| formula | case | theory | remark | elastic stiffness constant C44 [GPa] | elastic stiffness constant C55 [GPa] | elastic stiffness constant C66 [GPa] |
|---|---|---|---|---|---|---|
| polar orthorhombic (space group No. 29) ZrO₂ co-substituted with La (6.25% of cation sites) and Sc (6.25% of cation sites) plus compensating O-site vacancies (3.12% of O sites) | stress-free, one Zr₂₈La₂Sc₂O₆₂ SQS, monodomain, 1 = long axis, 3 = polarization direction with fluorite as the nonpolar reference | r2SCAN+rVV10 | not checked against measurements; a more distorted form of the stress-free polar phase is lower | 75 | 66 | 96 |
| polar Pca2₁ phase of HfO₂ with 6.25 cat.% La and 6.25 cat.% V | stress-free, one Hf₂₈La₂V₂O₆₄ SQS, monodomain, 1 = long axis, 3 = polarization direction with fluorite as the nonpolar reference | r²SCAN | not checked against measurements | 73 | 50 | 70 |